DFT results

| compound | case | theory | remark | O 1s XPS peak shift towards higher binding energy from the average position inside the amorphous Al2O3 [eV] |
|---|---|---|---|---|
| amorphous Al2O3 film on amorphous InGaZn4O7 | O atom (bonded to 2 Al at 1.75 to 1.84 Å and 1 In at 2.23 Å; 1.3 Å into the amorphous Al2O3 from the interface) in a stack | HSE06 ΔSCF | atoms' shifts narrowly missed their lab check; one small model of the interface | -0.29 |